crystal  space group  case  theory  N(E) within ~0.2 eV of E_F [states/eV per atom]
MoNbS2Se2  P-6m2, No. 187  biaxial ε_∥ = +1.5%, (0001) plane  DFT-LDA  0.513